According to TASK, a nitrogen atom occupying a sulfur lattice site (NS) (site 2 of 4) in SnPtS₄ (P3m1, trigonal) (dopant: N, 25%) (remark: doubtful: the moment doesn't fit the electron count, so bands are partly filled on this k-mesh) has a net spin magnetisation per cell of 0.500 μB and a maximum local spin moment of 0.167 μB.

Measurements on AlN (P63mc) find a formation enthalpy of -76.5 kcal/mol (298 K). According to PET-OMAD-S+D3(BJ) (machine-learned potential), wurtzite AlN (P6₃mc, hexagonal) has a formation energy from the elements of -1.55 eV atom⁻¹.

According to DFT (PBE), the (110) facet of TiSiGe (F222, orthorhombic) (t_film = 4.2 Å) (remark: doubtful: it includes the strain energy of another functional's geometry) has a specific surface energy of 1.74 J/m2.

According to DFT (PBE), the (100) facet of K₂PdAs₂ (Cmcm, orthorhombic) (t_film = 6.6 Å) has a conduction band minimum below the vacuum level of 1.32 eV.

According to DFT (PBEsol), TaNbW₆Si₆Ge₂ (Fmm2, orthorhombic) has a density of states within about 0.4 eV of the Fermi energy of 0.595 states/eV per atom and an energy of mixing ΔE_mix (reference states: TaW₃Si₃Ge and NbW₃Si₃Ge, both in space group Pmm2) of -0.138 meV atom⁻¹.

At the DFT (PBEsol) level, a neutral Si vacancy (next to 4 Pt, 3 Si and 3 Zr) in ZrPtSi2 (Pmn21) (32-atom cell) shows an average outward displacement of the defect's nearest neighbors of -0.016 Å and a largest atomic shift in the host crystal of 0.214 Å.

According to DFT (r2SCAN), C substituting for N in wurtzite InN (P63mc) (25% C) (remark: doubtful: the moment doesn't fit the electron count, so bands are partly filled on this k-mesh) has a net spin magnetisation per cell of 0.578 μB and a maximum local spin moment of 0.277 μB.

According to DFT (PBE), the neutral arsenic vacancy (VAs) in tetragonal BaZn₂As₂ (25 atoms per supercell, pure elements as reference) (remark: doubtful: it includes the strain energy of another functional's geometry) has a formation energy E_f of 1.92 eV.

At the DFT-LDA level, the (010) facet of Ni₂GeSi (Pmc2₁, orthorhombic) (t_film = 11.2 Å) shows a density of states within about 0.2 eV of the Fermi energy of 0.502 states/eV per atom.

At the DFT (PBE) level, an antimony atom occupying a tellurium lattice site (SbTe) in a sheet of MoSTe (dopant: Sb, 25%) (remark: doubtful) shows an electron work function of 5.56 eV.

At the DFT-LDA level, the neutral oxygen vacancy (VO) (site 3 of 3) in GeSi₂O₆ (C2, monoclinic) (36 atoms per supercell, pure elements as reference) (remark: doubtful: it includes the strain energy of another functional's geometry) shows a formation energy E_f of 5.80 eV.

At the rigid-ion Morse (force field) level, Mg₃Zn₂O₅ (C2/m, monoclinic) shows a bulk modulus B0 of 176 GPa.